Computed values

Compound	Space group	System	Functional	Remark	Result
amorphous phase of Y2O3	-	one H2O molecule, min.-energy site, 1 cell, d(center–nearest atom) = 2.11 Å in pristine glass, min. contact d(H···O) = 1.58 Å	PBE0-D3(BJ) on r2SCAN+rVV10 geometries	not checked against measurements; a learned potential made the glass; bonds of the glass change; for the intact gas, which may also react with the glass	ΔE_sol (free gas → dissolved state, negative if exothermic) -0.61 eV
addition OsO4(g) + BH3(g) → OsH(O)3(BH2O)(g)	-	-	PW6B95-D3(BJ) on a saddle from the learned potential OrbMol-v2	not checked against measurements; DFT didn't confirm this saddle	TS electronic energy relative to the isolated reactants (singlet surface, step 1 of 2) -2.6 kJ mol⁻¹
gaseous ZrF4(PMe3)⁺	-	doublet, cation of: tetrafluoro(trimethylphosphine)zirconium	ωB97X-D3(BJ)	-	minimum Zr–F distance between central atom and ligand 1.882 angstrom; longest Zr(center)–F(ligand) distance 1.909 angstrom; distance between Zr and P 3.306 angstrom; F-Zr-F bond angle (min.) 104 deg; largest fluorine–zirconium–fluorine bond angle 114 deg; smallest F–Zr–P valence angle 66 deg
α-quartz SiO2	#154	As incorporated on the Si sublattice paired with As incorporated on the Si sublattice, charge +1, spin 1/2, about C1 symmetry, nucleus: As with 4 O at 1.71 to 2.00 Å, part of the defect and with the most spin	DD-PBE0 on HSE06 geometries	this charge is never the stable one	⁷⁵As nuclear quadrupole coupling constant -109 MHz; site spin magnetisation (Voronoi-cell integration) 0.389 electrons
O3* → O2* + O* on Rh(211)	-	-	rev-vdW-DF2	this method missed its lab check; it probably has a faster way to split; no saddle, as the path falls straight to the products	forward barrier on the proposed reaction coordinate, measured from the adsorbed reactant 0.03 eV; maximum energy along the proposed reaction path, relative to the gas-phase reactant -3.02 eV
gaseous MoCl3(NCMe)⁺	-	triplet, cation of: (acetonitrile)trichloromolybdenum	ωB97M-V//ωB97X-D3(BJ)	the singlet is spin-contaminated, so the true gap is probably about twice this	electronic energy difference (singlet minus triplet) 0.33 eV
gas-phase ion-pair formation e⁻ + HfMeCl2 → HfCl2⁺ + CH3⁻ + e⁻	-	-	PBE0-D3(BJ)//ωB97X-D3(BJ)	not checked against measurements	thermochemical threshold at 0 K 10.67 eV
bare W(110) surface	-	reaction MoCl5 → MoCl5* (between the inhibitors) at a full inhibitor layer of butylamine (bound by BuNH2 → C4H10N* + ½ H2; 6.1 per nm²), less one molecule per cell,, 1.48 nm² of surface per supercell	rev-vdW-DF2//r2SCAN+rVV10	not checked against measurements; its electronic state is in doubt	adsorbed-product state energy with respect to the isolated reactants -2.52 eV
H + B system (two neutral atoms in free space)	-	screened-to-unscreened ratio of the internuclear potential, for the lowest state found	scalar-relativistic r2SCAN	not checked against measurements	Coulomb screening factor for atoms 0.05 Å apart 0.782; Coulomb screening factor for atoms 0.07 Å apart 0.713; Coulomb screening factor for atoms 0.1 Å apart 0.629; Coulomb screening factor for atoms 0.125 Å apart 0.573; Coulomb screening factor for atoms 0.15 Å apart 0.526; Coulomb screening factor for atoms 0.2 Å apart 0.452
interstitial O in amorphous Ga-Zn-O with an Ga/Zn atomic ratio of 1/1	-	at a site where it rests at charge 0 as a peroxide ion, with O bonded to Zn at 2.02 Å, Ga at 2.04 Å, Zn at 2.25 Å, and O bonded to Zn at 1.99 Å, Zn at 2.02 Å	HISS	a learned potential made the glass; not checked against measurements, and a related check on crystals missed; a single hole may be bound too weakly; one site in one model	effective U of the defect -1.22 eV
beta-Ga2O3	#12	As incorporated on the O sublattice, oxygen site having 3 gallium neighbours, mean distance 1.91 Å, excess of spin-up over spin-down worth 1 μB at charge 0 and 0 μB at charge -1	DD-r2SCAN	one charge is never the lowest (negative U); the host also self-traps holes; such values missed their lab check	vertical luminescence energy for valence-band hole capture, initial defect charge -1 2.56 eV; optical ionization energy (vertical) for hole detrapping from charge 0 4.85 eV
gaseous VCl3I⁺	-	singlet, cation of: trichloroiodovanadium	ωB97M-V//ωB97X-D3(BJ)	-	ΔE(singlet → triplet) excluding zero-point energy 0.55 eV
TS of the silylation RuCl2(CO)3(g) + SiH4(g) → Ru(SiH3)Cl(CO)3(g) + HCl(g)	-	S = 0 pathway	ωB97X-D3(BJ)	-	breaking Ru–Cl bond length 2.45 angstrom; Mayer bond index of the breaking Ru···Cl bond 0.63; breaking H–Si bond length 1.91 angstrom; Mayer bond index of the breaking H···Si bond 0.24; length of the developing ruthenium–silicon bond 2.50 angstrom; Mayer bond order of the forming Ru-Si bond 0.65
pristine Ag(111)	-	ordered monolayer of the carboxylic acid C13H26O2 (R-COOH → RCOO* + ½ H2, R = dodecyl), Γ = 5.56 molecules nm⁻², 2/cell	rev-vdW-DF2	this kind of calculation missed its lab check; such changes were mostly too negative	Φ_coated − Φ_uncoated -0.34 eV
IrAl	#221	V_Ir–P complex, P adjacent to 8 Al and 6 Ir	DFT-r2SCAN	not checked against measurements; the real crystal is probably full of vacancies, unlike this ideal one; the small cell strains the interstitial, raising its energy	vacancy trapping energy of interstitial phosphorus neglecting zero-point energy (positive when trapping is favorable) 3.91 eV; E_bind(P_i–vacancy) incl. ZPE (attraction positive) 3.95 eV
aqueous cleavage of the Ge-Ge bond of Ge(GeH3)(OH)2-GeH3 (a cluster model of germanium) by two HF	-	reactants plus 3 explicit H2O, preformed etchant complex conc. 1 M, associative mechanism	ωB97M-V/SMD//B3LYP-D4	this method missed its lab check; a lower path may exist; ωB97M-V's barriers for Ge and SiGe are far above those from measured etch rates	gas-phase electronic contribution to the activation free energy at 25 °C 76.6 kJ mol⁻¹; implicit-solvent correction to the activation free energy at 25 °C 2.7 kJ mol⁻¹; zero-point correction to the Gibbs free energy barrier at 25 °C 8.8 kJ mol⁻¹; thermal enthalpy contribution to ΔG‡ at 25 °C -0.8 kJ mol⁻¹; -TΔS term in the Gibbs free energy barrier at 25 °C 57.2 kJ mol⁻¹